Computed values

Q: What does r²SCAN+rVV10 shifted to the HSE06 gap give for K2Ag2NpSe4 (C2/m)?
A: The theoretical absorption onset energy minus bandgap is 0.30 eV, the direct absorption onset at α = 10 μm⁻¹ is 2.33 eV, the absorption coefficient at 589 nm from direct transitions is 4.6 per μm and the photovoltaic efficiency limit of a 0.5 μm film from direct optical transitions is 24.1 %.

Q: What does r²SCAN+rVV10 give for Sc2TiTe4 (C2/m)?
A: The Vzz(Sc) is -1.40 ×10²¹ V/m², the quadrupole asymmetry parameter for scandium is 0.07, the magnitude of e²qQ/h at the Sc site is 7.46 MHz, the highest NQR transition frequency for Sc is 1.60 MHz, the Vzz(Ti) is -4.29 ×10²¹ V/m² and the quadrupole asymmetry parameter for titanium is 0.15.

Task: estimate the r²SCAN+rVV10 result for C32H36Cl2N4O4Ru (P-1).
Answer: magnitude of e²qQ/h at the Cl site 28.5 MHz and highest NQR transition frequency for Cl 14.4 MHz

Task: estimate the r2SCAN meta-GGA result for TiMnRhIr (F-43m).
Answer: volume-normalized absorption cross section of a small nanosphere in water (400–700 nm) 8.7 μm²/μm³ and volume-normalized absorption cross section of a small nanosphere in water (700–1350 nm) 3.6 μm²/μm³

Task: estimate the r²SCAN+U result for BaLaMn2O6 (P4/mmm) (remark: metallic, and in good metals electrons carry most of the heat).
Answer: B/G 1.68, longitudinal elastic wave velocity (vl) 6.84 km s⁻¹, transverse sound velocity 3.94 km s⁻¹, Debye sound velocity vD 4.38 km s⁻¹, TD 570 K and minimum lattice thermal conductivity 1.6 W m-1 K-1

Q: What does r2SCAN meta-GGA give for Sc3Ni6Ga2 (Im-3m)?
A: The modulus of rigidity (G) is 71.3 GPa, the E-modulus is 179 GPa, the Poisson's ratio (μ) is 0.26, the density ρ is 6.68 g/cc, the K is 124 GPa and the universal anisotropy index (5G_V/GR + KV/KR − 6) is 0.40.

Q: What does r2SCAN meta-GGA give for Mg2ZnIn (I4/mmm)?
A: The g(EF) is 0.35 per eV per atom.

Task: estimate the r2SCAN meta-GGA result for ScNi4Sb (F-43m).
Answer: colour parameter L* 83, redness (a*) -2, colour coordinate b* -1 and C* value in CIELAB color space 2

Q: What does r²SCAN+rVV10 give for C5H2F4N2 (P2_1/c)?
A: The electron effective mass is 5.00 m_0.

Task: estimate the r2SCAN meta-GGA result for Ba2Zn3 (Cmcm).
Answer: imaginary part of the dielectric constant due to interband transitions at 0.5 eV 72, imaginary part of the dielectric constant due to interband transitions at 0.75 eV 55, imaginary part of the dielectric constant due to interband transitions at 1 eV 40, imaginary part of the dielectric constant due to interband transitions at 1.25 eV 26, imaginary part of the dielectric constant due to interband transitions at 1.5 eV 18 and imaginary part of the dielectric constant due to interband transitions at 2 eV 7.0

Task: estimate the r²SCAN+rVV10 result for C16H18CuO10 (P-1).
Answer: elastic stiffness C24 -16.3 GPa, elastic stiffness C25 -4.7 GPa, elastic stiffness C26 11.1 GPa, elastic stiffness C34 -17.3 GPa, elastic stiffness C35 -6.2 GPa and elastic stiffness C36 8.7 GPa

Task: estimate the r2SCAN meta-GGA result for V3Mn5 (Cmmm).
Answer: modulus of rigidity (G) 80.9 GPa, E-modulus 188 GPa, Poisson's ratio (μ) 0.16, density ρ 6.41 g/cc, K 93.0 GPa and universal anisotropy index (5G_V/GR + KV/KR − 6) 0.14

Task: estimate the r2SCAN meta-GGA result for Mg2IrZn6 (P42/mnm).
Answer: plasma frequency 5.52 eV, root-mean-square Fermi velocity 8.07 ×10⁵ m/s, resistivity–mean free path product (ρλ) 13.7 ×10⁻¹⁶ Ω m², plasma frequency along the direction where it is lowest 5.25 eV, highest plasma frequency ωp in any direction 6.03 eV and ρλ product along the best axis 12.1 ×10⁻¹⁶ Ω m²

Task: estimate the r2SCAN meta-GGA result for Ca2Ag2Zn15 (R-3m).
Answer: plasma frequency 5.10 eV, root-mean-square Fermi velocity 7.27 ×10⁵ m/s, resistivity–mean free path product (ρλ) 15.0 ×10⁻¹⁶ Ω m², plasma frequency along the direction where it is lowest 4.56 eV, highest plasma frequency ωp in any direction 6.04 eV and ρλ product along the best axis 11.4 ×10⁻¹⁶ Ω m²

Q: What does r2SCAN meta-GGA give for ThMoB4 (Cmmm)?
A: The N(EF) with SOC is 0.32 per eV per atom.

Task: estimate the r²SCAN+rVV10 result for the Mössbauer hyperfine parameters of 121Sb in Sn6SbAs2Te3 (C2/m).
Answer: Sb IS vs. InSb -0.93 mm/s and eQV_zz(Sb) -0.60 mm/s

Q: What does r²SCAN+rVV10 give for C30H18N4 (P-1)?
A: The hole eff. mass (14° from [110]) is 17 m_0.

Task: estimate the r²SCAN+rVV10 result for Tl3Ce2USe6 (C2/m).
Answer: splitting between the top valence band and the next same-spin band 0.00 eV

Task: estimate the r2SCAN meta-GGA result for NaZnRhF6 (P-31c).
Answer: enthalpy of formation -2.36 eV/atom

Task: estimate the r²SCAN+rVV10 result for Sr6RhAu (C2/m).
Answer: elastic stiffness C11 39.0 GPa, elastic stiffness C12 8.3 GPa, elastic stiffness C13 13.7 GPa, elastic stiffness C22 24.7 GPa, elastic stiffness C23 9.4 GPa and elastic stiffness C33 34.2 GPa

Q: What does r2SCAN meta-GGA give for Co3RuIr4 (P4/mmm) (remark: metallic, and in good metals electrons carry most of the heat)?
A: The B/G is 1.69, the longitudinal elastic wave velocity (vl) is 5.51 km s⁻¹, the transverse sound velocity is 3.17 km s⁻¹, the Debye sound velocity vD is 3.52 km s⁻¹, the TD is 446 K and the minimum lattice thermal conductivity is 1.2 W m-1 K-1.

Task: estimate the r²SCAN+rVV10 shifted to the HSE06 gap result for C19H10ClNO4 (Cc).
Answer: theoretical absorption onset energy minus bandgap 0.00 eV, direct absorption onset at α = 10 μm⁻¹ 2.05 eV, absorption coefficient at 589 nm from direct transitions 12 per μm and photovoltaic efficiency limit of a 0.5 μm film from direct optical transitions 16.9 %

Q: What does r²SCAN+rVV10 give for K3PoF (Pm-3m)?
A: The electron effective mass is 0.25 m_0.

Q: What does r²SCAN+rVV10 give for La4SbTe7 (P-4m2)?
A: The N(EF) with SOC is 0.16 per eV per atom.